Calculated properties

* Cs4(O2)6Cl (space group Im-3): r2SCAN meta-GGA magnetic moment 0.18 μB per atom
* CaCo2Ga2 (space group I4/mmm): r2SCAN meta-GGA magnetic moment 0.00 μB per atom
* ZrNi5Pt6 (space group Cmmm): r2SCAN meta-GGA magnetic moment 0.43 μB per atom
* BaCoO2Br (space group Cmcm): r2SCAN+U magnetic moment 0.00 μB per atom